Mg3Zn4Te7 in R3m; PBEsol; ΔEf: -0.56 eV/atom
TaHfMo2P4 in Pmm2; r2SCAN+SOC; density of states N(E) averaged over approximately EF ± 0.2 eV: 0.338 states/eV per atom